First-principles data

r²SCAN predicts that Al<sub>14</sub>Mg<sub>3</sub>O<sub>24</sub> (Cm) has a constant-volume specific heat capacity at 298 K of 0.790 J/(g K).
r²SCAN predicts that BaLu2O4 (Fd-3m) has an avg. on-site spring constant k of Ba of 142 N/m, an avg. on-site spring constant k of Lu of 219 N/m and an avg. on-site spring constant k of O of 149 N/m.
r²SCAN gives MgGeS<sub>3</sub>O<sub>12</sub> (R3c) a d<sub>NN</sub>(S–O) of 1.44 Å, a d<sub>NN</sub>(Ge–O) of 1.88 Å and a d<sub>NN</sub>(Mg–O) of 2.04 Å.
r2SCAN+U and HSE06 gives ZnCr2VO6 (P1) a largest longitudinal component of the piezoelectric stress tensor in any direction of 1.58 C m⁻², an effective d<sub>33</sub> along the optimum direction of 7.3 pC/N, a largest shear piezoelectric modulus d of 12.2 pC/N, an abs(d<sub>h</sub>) of 4.3 pC/N, a maximum longitudinal piezoelectric voltage coefficient of 53.0 mV m/N and a max. thickness-mode k² of 5.8 %.
HSE06+SOC gives RhScTe (F-43m) an intrinsic conductivity normalised by the relaxation time τ at 600 K of 0.00099 ×10¹⁸ per Ω m s and an intrinsic conductivity normalised by the relaxation time τ at 900 K of 0.038 ×10¹⁸ per Ω m s.
HSE06+SOC gives Bi3SeS3 (P21/m) an intrinsic charge-carrier density (n<sub>i</sub>, 300 K) of 1.6e+21 per cm³, an intrinsic charge-carrier density (n<sub>i</sub>, 600 K) of 1.6e+21 per cm³ and an intrinsic charge-carrier density (n<sub>i</sub>, 900 K) of 1.7e+21 per cm³.
r2SCAN+rVV10 and r2SCAN gives Cd<sub>2</sub>Mg<sub>2</sub>TeSe<sub>3</sub> (C2) a wavenumber of the most intense infrared band of 284 1/cm, a band strength A of the most intense IR absorption of 340 km/mol, a combined IR intensity of all vibrational modes of 1714 km/mol and an ω<sub>LO</sub>,max of 313 1/cm.
HSE06+SOC predicts that hole transport in GeSiO<sub>4</sub> (P3<sub>1</sub>21) (remark: The holes are so heavy that they may hop rather than move in bands, which the calculation assumes) has a Seebeck coefficient at 600 K and a carrier concentration of 1e+18 cm⁻³ of 842 uV/K, a Seebeck coefficient at 600 K and a carrier concentration of 1e+19 cm⁻³ of 644 uV/K, a Seebeck coefficient at 600 K and a carrier concentration of 1e+20 cm⁻³ of 446 uV/K and a Seebeck coefficient at 600 K and a carrier concentration of 1e+21 cm⁻³ of 247 uV/K.